First-principles data

HSEsol gives the (010) surface of FrAsH (C2/m) (8.6 Å film) (remark: doubtful: it includes the strain energy of another functional's geometry) a surface formation energy of 0.37 J/m².

DFT (LDA) predicts that monoclinic Au3InSbBi (P21/m, no. 11) (remark: doubtful: it includes the strain energy of another functional's geometry) has a heat of formation of -0.07 eV atom⁻¹.

r2SCAN-L gives Sn substituting for Ge (6-fold site) in ZrRh6Ge4 (P-6m2) (12.5% Sn) a N(E) within ~0.4 eV of EF of 0.486 states/eV per atom.

optB88-vdW gives the (010) surface of monoclinic BaAgSbSe3 (P21/m, no. 11) (6.3 Å thick layer) an IP of 4.48 eV.